DFT results

formula & case & theory & remark & quadrupole coupling C_Q of ¹⁷O [MHz] & field-gradient asymmetry η \\
\hline
low-density a-InGaZnO$_{4}$ (ρ = 5.53 g/cm³) & O atom (bonded to 2 In and 2 Zn at 2.07 to 2.17 Å), sample 5, generated by quenching, no defect introduced & DFT-r2SCAN & such values missed their lab check; a learned potential made the glass & 4.34 & 0.46 \\